N at the grain boundary of a Σ7 (321)[-111] symmetric tilt bicrystal of bcc Mo, interstitial site, solute coverage 1.08 atoms/nm²
functional: r2SCAN + Landauer transport
remark: this method missed its lab check on pure metals' clean boundaries; may not be converged
specific resistance added to the clean boundary's: 0.020 fΩ m²
specific resistance: 0.787 fΩ m²
mean electron reflection probability: 48.4 %
Landauer conductance per area: 0.6152 ×10¹⁵ S/m²

interstitial F at the asymmetric 52.2° grain boundary (3 -4 0)/(2 -11 10) (Σ75) in fcc Cu, site ranked 21 of 62 from the most stable by a learned potential, 1.04 solute atoms per nm²
functional: r2SCAN + Landauer transport
remark: this method missed its lab check on pure metals' clean boundaries; the solute changed the boundary's structure; may depend on the cell's size
specific resistance added to the clean boundary's: 0.049 fΩ m²
specific resistance: 0.245 fΩ m²
mean electron reflection probability: 22.2 %
Landauer conductance per area: 0.9085 ×10¹⁵ S/m²